We ran DFT-r2SCAN on rock-salt tantalum monocarbide [Fm-3m, #225] ((001) biaxial strain, ε = +0.8%) and found that its softest optical mode frequency at q = 0 (negative if unstable) is 507.8 cm^-1.
We ran PET-OMat-S (machine-learned potential) on CsRbOsCl4Br2 [I-4m2, #119] and found that its softest optical mode frequency at q = 0 (negative if unstable) is 29.26 cm^-1.
We ran MACE-MPA-0 (machine-learned potential) on ordered Hg0.75Zn0.25S0.5Se0.5 [P3m1, #156] and found that its softest optical mode frequency at q = 0 (negative if unstable) is 19.20 cm^-1.
We ran DFT-PBEsol on Ag9Pt [Pmmm, #47] and found that its softest optical mode frequency at q = 0 (negative if unstable) is 29.07 cm^-1.
When Rb2FeBr5 [I4mm] is calculated with PET-OMat-S (machine-learned potential) (remark: not the ground state), the softest optical mode frequency at q = 0 (negative if unstable) is 12.68 cm^-1.
When Al2V3Mo2 [R-3m] is calculated with MACE-MPA-0 (machine-learned potential), the softest optical mode frequency at q = 0 (negative if unstable) is 104.6 cm^-1.
We ran PET-MAD-S 1.6 (machine-learned potential) on Pb4SnS3Se2 [I4/mmm, #139] and found that its softest optical mode frequency at q = 0 (negative if unstable) is -120.0 cm^-1.
When ordered AlP0.2As0.8 [Imm2, #44] is calculated with optB88-vdW, the softest optical mode frequency at q = 0 (negative if unstable) is 79.03 cm^-1.